DFT results

LC-ωPBE-D3(BJ)/SMD//B3LYP-D4 run on aqueous cleavage of the Si-O bond of SiF2-O in the ring SiF2O(SiH2O) (a cluster model of strained SiO2) by water, in neat water with 3 additional explicit waters, associative route (remark: this method missed its lab check; the change with temperature is unreliable; rough, as its top isn't a saddle) finished: log10 of the Eyring rate per bond in s⁻¹ (80 °C, in pure water) = 8.0, log10 of the Eyring rate per bond in s⁻¹ (160 °C, in pure water) = 7.6